Calculations on a hydroxyl's O at interstitial H (charge +1) in amorphous 1:1:2 indium-gallium-zinc oxide with r²SCAN with half a core hole (remark: such values missed their lab check; a learned potential made the glass; some sites include a lasting rearrangement of the glass) yield a shift of the centroid of the O K-edge absorption (relative to the same atom without the defect, mean over 34 sites) of 1.37 eV, a shift of the centroid of the O K-edge absorption (relative to the same atom without the defect, lowest of 34 sites) of 0.86 eV, a shift of the centroid of the O K-edge absorption (relative to the same atom without the defect, highest of 34 sites) of 1.77 eV, a scatter (1σ) of the shift of the centroid of the O K-edge absorption (over 34 sites) of 0.22 eV, a shift of the centroid of the O K-edge absorption (relative to the same atom without the defect, mean over the 4 sites where it's bonded to 1 Ga and 1 Zn) of 1.30 eV and a shift of the centroid of the O K-edge absorption (relative to the same atom without the defect, mean over the 7 sites where it's bonded to 2 In and 1 Zn) of 1.33 eV.
With r²SCAN with half a core hole, we obtain for the O atom (of those within 4 Å) whose 1s level changes most at an O vacancy (charge +2) in amorphous InGaZnO₄ quenched at 270 K/ps (remark: such values missed their lab check; a learned potential made the glass; some sites aren't minima in HSE06; some sites include a lasting rearrangement of the glass) a shift of the centroid of the O K-edge absorption (relative to the same atom without the defect, mean over 34 sites) of -0.05 eV, a shift of the centroid of the O K-edge absorption (relative to the same atom without the defect, lowest of 34 sites) of -0.86 eV, a shift of the centroid of the O K-edge absorption (relative to the same atom without the defect, highest of 34 sites) of 0.67 eV, a scatter (1σ) of the shift of the centroid of the O K-edge absorption (over 34 sites) of 0.33 eV, a shift of the centroid of the O K-edge absorption (relative to the same atom without the defect, mean over the 4 sites where it's bonded to 2 In and 1 Ga) of -0.22 eV and a shift of the centroid of the O K-edge absorption (relative to the same atom without the defect, mean over the 3 sites where it's bonded to 2 In and 2 Zn) of 0.09 eV.